Calculated properties

Ba3Ti2S7 (space group I4/mmm), (001) surface, ending in S over Ba, from the bulk band edges by HSE06 -> ionization energy 4.26 eV
Cu2 O2 Sr1 (space group No. 141), (101) slab, terminated by a half-occupied layer of Cu, with SrO beneath, from the bulk band edges by r2SCAN -> ionization energy 3.16 eV